Q: What does r2SCAN+rVV10 give for a free-standing (112) slab of tetragonal (P42/nmc) Hf0.5Zr0.5O2 with 8 cation layers (Miller indices referred to a 3.6 × 3.6 × 5.2 Å cell, alternating Hf and Zr planes, 3 HCl adsorbed per 37 Å² cell on each surface) (remark: not checked against measurements; it may have no barrier to the lower form; only metastable)?
A: The mean cation Bader charge Q_B in cation layer 1 from the surface, averaged over the upper and lower faces is 2.64 e, the mean cation Bader charge Q_B in cation layer 2 from the surface, averaged over the upper and lower faces is 2.65 e, the mean cation Bader charge Q_B in cation layer 3 from the surface, averaged over the upper and lower faces is 2.70 e and the mean cation Bader charge Q_B in cation layer 4 from the surface, averaged over the upper and lower faces is 2.68 e.

Q: What does r2SCAN+rVV10 give for a free-standing (-101) film of 8 cation layers cut from monoclinic (P21/c) ZrO2 (2×1 cell, bare) (remark: not checked against measurements)?
A: The mean cation Bader charge Q_B in cation layer 1 from the surface, averaged over the upper and lower faces is 2.59 e, the mean cation Bader charge Q_B in cation layer 2 from the surface, averaged over the upper and lower faces is 2.66 e, the mean cation Bader charge Q_B in cation layer 3 from the surface, averaged over the upper and lower faces is 2.67 e and the mean cation Bader charge Q_B in cation layer 4 from the surface, averaged over the upper and lower faces is 2.68 e.